Simulation summary

formula & symmetry & system & method & remark & substitution energy E$_{sub}$ [eV] \\
\hline
HfMoN$_2$ & P$\bar{6}$m2, no. 187 & W$_{Mo}$ center, 1 in 9 & MACE-MPA-0 (machine-learned potential) & doubtful: it relaxed to a cell whose proportions differ from the given one's by over 8% & -1.04 \\
Ta$_3$S$_2$ & Aem2, no. 39 & W$_{Ta}$ center (site 4 of 4), 1 in 24 & PET-OMAD-S+D3(BJ) (machine-learned potential) & - & 1.13 \\
silica & P1, no. 1 & As$_{O}$ center (site 3 of 8), 1 in 16 & WC & doubtful: it includes the strain energy of another functional's geometry & 6.32 \\
TaWS2Se2 & P3m1 & Cl substituting for S (next to 3 W), 1 in 8 & DFT-LDA & doubtful: it includes the strain energy of another functional's geometry & 0.66 \\
cubic strontium disilicide & - & Sb$_{Si}$ center, 1 in 16 & r2SCAN meta-GGA & doubtful: it includes the strain energy of another functional's geometry & 0.35 \\
4H-zinc sulphide & - & Cd$_{Zn}$ center (site 1 of 2), 1 in 16 & DFT (PBEsol) & - & 0.57 \\
TiSnSe$_4$ & P2/m, no. 10 & As$_{Se}$ center (next to 1 Sn and 2 Ti), 1 in 16 & PET-OMat-S (machine-learned potential) & doubtful: it includes the strain energy of another functional's geometry & 0.79 \\
1T-hafnium diselenide & P$\bar{3}$m1, no. 164 & Bi$_{Se}$ center, 1 in 18 & DFT-LDA & doubtful: it includes the strain energy of another functional's geometry & 2.52 \\